r2SCAN+rVV10 run on rhodium (100) surface, bare before adsorption, with 7.0 × 10¹⁴ O atoms/cm² adsorbed, 1.15 nm² supercell (remark: from a provisional projection; its electronic state is in doubt) finished: mean O-Rh ICOHP (added O bonded to 3 Rh) = -3.14 eV, mean O-Rh bond order ICOBI (added O bonded to 3 Rh) = 0.44